Calculated properties

compound  space group  theory  result
Ta₇Zr  P4/mmm  PBEsol  elastic constant C33 236.7 GPa; elastic constant C44 62.77 GPa; Poisson's ratio (Hill average) 0.367; longitudinal speed of sound in a polycrystal 4.073 km/s; transverse speed of sound in a polycrystal 1.866 km/s; elastic Debye temperature 238.4 K
BaHPSr  P6₃mc  PBEsol  elastic constant C33 48.69 GPa; elastic constant C44 19.88 GPa; Poisson's ratio (Hill average) 0.296; longitudinal speed of sound in a polycrystal 3.766 km/s; transverse speed of sound in a polycrystal 2.026 km/s; elastic Debye temperature 222.9 K
Al₂Cu₄ScTi  P4/mmm  PBEsol  elastic constant C33 188.6 GPa; elastic constant C44 96.57 GPa; Poisson's ratio (Hill average) 0.285; longitudinal speed of sound in a polycrystal 6.066 km/s; transverse speed of sound in a polycrystal 3.325 km/s; elastic Debye temperature 460.5 K
CrCu₂S₄  I4̄2m  LDA  elastic constant C33 43.22 GPa; elastic constant C44 17.90 GPa; Poisson's ratio (Hill average) 0.260